Formula & Space group & Method & Lightness in the CIE L*a*b* color space & a* (CIELAB colour) & b* (CIELAB color) & CIELAB chroma C* \\
\hline
cubic AlCoFeNb & F$\bar{4}$3m & r²SCAN & 77 & -1 & -3 & 3 \\
tetragonal Al$_3$GaCu$_4$La$_2$ & P$\bar{4}$m2 & r²SCAN & 76 & 1 & 1 & 1 \\
monoclinic Bi$_4$Pd$_2$Ni & C2/m & r²SCAN & 86 & 0.00 & 3 & 3 \\
MgGaGe & R-3m & r²SCAN & 82 & -1 & -5 & 5 \\
monoclinic RuAcLa$_3$ & C2/m & r²SCAN & 81 & -2 & 6 & 6 \\
orthorhombic ZnCo$_2$Mn & Imm2 & r²SCAN & 74 & 4 & -2 & 5 \\
tetragonal FeNb$_3$Ta$_4$ & P4/mmm & r²SCAN & 80 & 2 & 5 & 5 \\
Y2Zn12Ga5 & R-3m & r²SCAN & 86 & 1 & -3 & 3 \\
tetragonal AlCoRh$_2$ & P4/mmm & r²SCAN & 79 & 3 & -5 & 5 \\
cubic CdNaCs$_2$F$_6$ & Fm$\bar{3}$m & r²SCAN & 58 & -20 & 70 & 73 \\
Gd2Ag & I4/mmm & r²SCAN & 78 & -3 & 1 & 3 \\
orthorhombic Rh$_5$Mo$_3$ & Amm2 & r²SCAN & 85 & 0.00 & 0.00 & 0.00 \\
tetragonal Pt$_2$MgScCa & I$\bar{4}$m2 & r²SCAN & 71 & 0.00 & 3 & 3 \\
rhombohedral Zn$_{12}$Cu$_5$Sc$_2$ & R$\bar{3}$m & r²SCAN & 79 & 3 & 15 & 15 \\
orthorhombic AlInAuCa & Cmc2$_1$ & r²SCAN & 79 & 3 & -6 & 6 \\
tetragonal Fe$_6$VGe & P4/mmm & r²SCAN & 80 & 0.00 & 0.00 & 0.00 \\